Calculated properties

* AlAsGaP in R3m: PBEsol0 (remark: doubtful: it includes the strain energy of another functional's geometry) Al₂PAs–Ga₂PAs mixing energy (R3m endmembers as reference) 9.408 meV per atom